DFT results

Formula & Theory & Remark & Migration barrier of the pair of substitutional Re and a vacancy on Mo sites (along [1-10]) [eV] & Migration barrier of the pair of substitutional Re and a vacancy on Mo sites (along [11-1]) [eV] \\
\hline
Re diffusion along the Σ3 (112)[1-10] symmetric tilt grain boundary in bcc Mo & r2SCAN & this method missed its lab check & 1.69 & 1.48 \\